Task: estimate the a calculation of effective masses (r2SCAN on HSE06's structure, without spin-orbit coupling) result for zinc carbodiimide (ZnCN₂) [I-42d].
Answer: hole effective mass in the lightest direction 1.12 m₀, hole effective mass in the heaviest direction 4.95 m₀, separation ΔE between the top valence band and the next lower band at the hole band edge 0.30 eV, min[E_CB2(k) − E_CB1(k)] for k near the CBM (r2SCAN) 0.95 eV and minimum splitting between the top two valence bands near the VBM 0.02 eV

Task: estimate the r2SCAN+rVV10 result for thortveitite (Sc2Si2O7) [C2/m] (remark: without LO-TO splitting).
Answer: highest-frequency Γ mode without LO–TO splitting 1163 cm-1

Task: estimate the r2SCAN meta-GGA result for CaMgNH [P3m1].
Answer: atomic volume 13.9 Å3/atom

Q: What does r2SCAN meta-GGA give for ScGa3Al2 [P-3m1]?
A: The heat of formation is -0.32 eV atom⁻¹.

Q: What does r2SCAN+rVV10, calibrated give for Ba₂TaSbO₆ [Fm-3m]?
A: The isomer shift δ(¹²¹Sb) is -11.84 mm/s.

Q: What does HSE06 hybrid DFT give for Cs3AlCl6 [Fm-3m]?
A: The calculated minimum direct band gap is 5.94 eV and the density ρ is 3.04 g/cm³.

Task: estimate the r2SCAN+rVV10, averaged at 300 K result for SrPdCl₆ [F-43m].
Answer: average effective mass of holes 1.74 m₀

Q: What does r2SCAN meta-GGA give for Tl₃Pb [Pm-3m]?
A: The heat of formation is 0.00 eV atom⁻¹.

Q: What does r2SCAN meta-GGA give for Tb6MgO6Cl8 [P-3m1]?
A: The density ρ is 5.17 g/cm³ and the E_hull (compound itself excluded from the hull) is 4 meV/atom.

Task: estimate the r2SCAN meta-GGA result for BiCd₂O₂(AsO₄) [Cmc2₁].
Answer: clamped-ion permittivity ε∞ computed with the r2SCAN functional 4.15

Q: What does r2SCAN with independent particles and HSE06's gap, where absorption reaches 1 per μm give for NbOBr₂F [Imm2] (gap: HSE06, wavelength: 589, thickness: 500)?
A: The photon energy at which the absorption coefficient reaches 1 μm⁻¹ is 2.76 eV.

Task: estimate the PET-OMAD, anharmonic (SCPH), static frequency at 300 K (on a structure that the potential relaxed and DFT didn't) result for Ag₂CaHgF₆ [R-3] (temperature: 300).
Answer: static ω(Γ) of the lowest optical branch at T = 300 K (SCPH, MLIP) 6 cm-1